Simulation summary

Au2Te2Se (C2/m)
functional: AM05
formation energy: -0.02 eV atom⁻¹

orthorhombic TaNi2Cu intermetallic (Pmmm)
functional: DFT (r2SCAN)
formation energy: -0.11 eV atom⁻¹

rhombohedral ordered AlP0.6Sb0.4 (R3m)
functional: DFT (LDA)
formation energy: -0.38 eV atom⁻¹

rhombohedral ordered InP0.875As0.125 (R3m)
functional: PET-OMAD-S (machine-learned potential)
formation energy: -0.20 eV atom⁻¹

orthorhombic W2MnCr3 intermetallic (Amm2)
functional: MACE-MPA-0 (machine-learned potential)
formation energy: 0.08 eV atom⁻¹

rhombohedral In2B2P3As (R3m)
functional: hybrid DFT (HSE06)
formation energy: 0.13 eV atom⁻¹

orthorhombic ordered CuGa0.5Al0.5O2 (Pnnm)
functional: DFT (r2SCAN)
formation energy: -1.89 eV atom⁻¹

rhombohedral beryllium cadmium zinc telluride (BeCd2ZnTe4) (R3m)
functional: PET-MAD-S 1.6 (machine-learned potential)
formation energy: -0.50 eV atom⁻¹